Simulation summary

Formula & Space group & System & Functional & Remark & Result \\
\hline
tin(100) on a Sr-terminated strontium hafnate (010) substrate & - & - & r2SCAN+rVV10 & this method failed a lab check: a work of adhesion's change between two substrates & work of separation 0.610 J/m²; work of adhesion (at most twice the metal's surface energy) 0.612 J/m²; contact angle 88.3 degrees \\
In2Se3-tet/bismuth tellurobromide bilayer & - & - & r2SCAN+rVV10 & - & binding energy 10.3 meV/Å²; spacing 3.44 Å; interface dipole 0.00945 eV \\
PtTeSe/WSSe bilayer & - & - & r2SCAN+rVV10 with HSE06 band edges & - & electron barrier from the lower sheet into the upper -1.12 eV \\
tetragonal iron(II) fluoride (001)/cubic strontium selenide (100) stack & - & - & r2SCAN+rVV10 & - & work of separation 1.56 J/m²; shortest distance across 2.45 Å; interface dipole 0.589 eV \\
tetragonal Hf$_5$Te$_4$(100)/cubic LaPb$_3$(100) stack & - & - & r2SCAN+rVV10 & - & work of separation 0.805 J/m²; shortest distance across 2.98 Å; contact potential 0.0526 eV \\
indium(101) on a ditungsten carbide (101) substrate & - & - & r2SCAN+rVV10 & - & work of separation 2.45 J/m²; work of adhesion (at most twice the metal's surface energy) 1.03 J/m²; contact angle 0 degrees; spacing 2.00 Å \\
Cu3GeTe4 & I-42m & (103) surface & r2SCAN+rVV10 & - & work function 5.06 eV \\
I4/mmm In(001) on Pm-3m TmMg(110), fit 3 & - & - & r2SCAN+rVV10 & - & work of separation 1.98 J/m²; shortest distance across 3.00 Å; contact potential 0.216 eV \\
silver/indium arsenide (110) stack & - & - & r2SCAN with HSE06 band edges & this method failed a lab check: a barrier's change between two contacts on one III–V crystal; this method failed a lab check: a barrier's change between two nitrides or other such compounds on Si or Ge & electron barrier -0.305 eV; hole barrier 0.555 eV \\
fcc silver(100) on cubic strontium fluoride (111), lattice match 2 & - & - & r2SCAN+rVV10 with HSE06 band edges & this method failed a lab check: a barrier's change between two metals on one substrate & electron barrier 3.25 eV; hole barrier 5.82 eV \\
tetragonal Si$_3$Ge(112) [diamond structure (110)] on a cubic indium antimonide (110) substrate & - & - & r2SCAN+rVV10 with HSE06 band edges & - & valence offset (film less substrate) -0.184 eV; conduction offset (film less substrate) 0.552 eV \\
Mo2NiP & C2/m & - & r2SCAN meta-GGA & - & bulk modulus 264 GPa \\
cubic YPd$_3$(100)/cubic carbon(100) stack, lattice match 3 & - & - & r2SCAN+rVV10 & - & shortest distance across 2.11 Å \\
cubic magnesium ditelluride (100)/cubic barium selenide (100) stack & - & - & r2SCAN+rVV10 & - & work of separation 0.344 J/m²; shortest distance across 3.06 Å; interface dipole 0.755 eV \\
PtSSe on MoSi2N4 & - & - & r2SCAN+rVV10 & - & binding energy 17.3 meV/Å²; spacing 3.40 Å; interface dipole 0.149 eV \\
tetragonal titanium aluminide (110) on β-YSF(10$\bar{1}$0) & - & - & r2SCAN+rVV10 with HSE06 band edges & this method failed a lab check: a barrier's change between two metals on one substrate & electron barrier 0.320 eV; hole barrier 3.21 eV \\
titanium monosilicide/In$_2$AsP(110) stack & - & - & r2SCAN with HSE06 band edges & this method failed a lab check: a barrier's change between two contacts on one III–V crystal; this method failed a lab check: a barrier's change between two nitrides or other such compounds on Si or Ge & electron barrier -0.0683 eV; hole barrier 0.819 eV \\
boron nitride/Mo$_x$W$_{1-x}$S$_2$ (x = 0.25) bilayer & - & - & r2SCAN+rVV10 & - & binding energy 17.7 meV/Å²; spacing 3.40 Å; interface dipole -0.147 eV \\
Y$_3$Si$_5$/gallium antimonide (100) stack & - & - & r2SCAN meta-GGA & - & interface energy 0.362 J/m² \\
TiZrC & C2/m & - & r2SCAN meta-GGA & - & net magnetic moment 0.00 μB/atom \\
GaAs$_{1-x}$Sb$_x$ (x = 0.75)/AlAs$_{1-x}$Sb$_x$ (x = 0.6875) grown on In$_{0.8125}$Ga$_{0.1875}$P(001) & - & - & HSE06+SOC & - & electron barrier from the first layer into the second 0.0164 eV; hole barrier from the first layer into the second 0.488 eV; calculated first layer's gap 0.682 eV; calculated second layer's gap 1.19 eV \\
rhombohedral Bi$_4$Se$_3$(0001)/hexagonal beryllium oxide (10$\bar{1}$0) stack & - & - & r2SCAN+rVV10 & - & shortest distance across 3.13 Å; interface dipole 0.135 eV \\
Pm-3m LaZn(110) on Im-3m Cs(110) & - & - & r2SCAN+rVV10 & - & work of separation 0.560 J/m²; shortest distance across 3.62 Å; contact potential 1.04 eV \\
nickel(001) on a Sr-terminated strontium hafnate (101) substrate & - & - & r2SCAN+rVV10 & this method failed a lab check: a work of adhesion's change between two substrates & work of separation 1.45 J/m²; work of adhesion (at most twice the metal's surface energy) 1.45 J/m²; contact angle 120 degrees \\
cubic gallium antimonide (110) on a cubic barium zirconate (110) substrate & - & - & r2SCAN+rVV10 with HSE06 band edges & - & valence offset (film less substrate) 4.13 eV; conduction offset (film less substrate) 0.0621 eV \\
fcc platinum(100) on monoclinic InGa$_3$N$_4$(010) [wurtzite (11-20)] & - & - & r2SCAN+rVV10 with HSE06 band edges & this method failed a lab check: a barrier's change between two metals on one substrate & electron barrier 0.682 eV; hole barrier 1.51 eV \\
P63/mmc Pm(0001) on P4/mmm Ca3BN3(110) & - & - & r2SCAN+rVV10 with HSE06 band edges & this method failed a lab check: a barrier's change between two metals on one substrate; 4f levels left out & electron barrier -0.121 eV; hole barrier 1.41 eV \\
fcc silver(111)/hexagonal cobalt(0001) stack & - & - & r2SCAN+rVV10 & - & work of separation 2.73 J/m²; shortest distance across 2.54 Å; contact potential -0.551 eV \\
Al$_2$InN$_3$ & Cmc2$_1$ & - & r2SCAN+rVV10 & - & net magnetic moment 0.00 μB/atom \\
hexagonal Zr$_3$Al$_3$C$_5$(0001)/fcc gold(111) stack & - & - & r2SCAN+rVV10 & - & work of separation 2.93 J/m²; shortest distance across 2.46 Å; contact potential -2.49 eV \\
gallium antimonide/In$_{0.1875}$Al$_{0.125}$Ga$_{0.6875}$Sb grown on InP$_{0.6875}$Sb$_{0.3125}$(001) & - & - & HSE06+SOC & - & electron barrier from the first layer into the second 0.0288 eV; hole barrier from the first layer into the second -0.0173 eV; calculated first layer's gap 0.610 eV; calculated second layer's gap 0.622 eV \\
tellurantimony (antimony tritelluride) & - & - & HSE06 hybrid DFT & - & calculated least direct gap 0.64 eV \\